Computed values

Compound; Case; Theory; Remark; Result
Cu(CH3) adsorbed on Al/Cu-terminated η2-CuAl(001) (axes b < c < a); -; rev-vdW-DF2; -; "shortest adsorbate-to-substrate Cu–Al bond distance 2.47 Å; minimum Cu-Cu bond length between adsorbate and surface 2.49 Å; shortest adsorbate-to-substrate C–Al bond distance 2.14 Å; internal Cu-C bond length of the adsorbate 2.10 Å; longest intra-adsorbate C-H bond length 1.12 Å"
Cu(dmap)2 adsorbed on Al-terminated θ-CuAl2(001) precovered with 5.5 C2H5 per nm²; 1.83 nm² cell, dmap: 1-dimethylamino-2-propoxide; rev-vdW-DF2; "the surface itself rearranges; the layer rearranges into a higher form than its reference, and a lower one may exist; an adsorbed state may be short-lived; it may split as it lands"; "shortest adsorbate-to-substrate Cu–Al bond distance 2.45 Å; shortest adsorbate-to-substrate O–Al bond distance 1.84 Å; longest C–C bond in the adsorbed species 1.55 Å; internal Cu-O bond length of the adsorbate 2.18 Å; internal C-O bond length of the adsorbate 1.46 Å; longest intra-adsorbate C-N bond length 1.48 Å"